Co3IrSb4Ti4 [P-43m] by PET-OMat-S (machine-learned potential) => cell volume per atom 17.8 Å³ per atom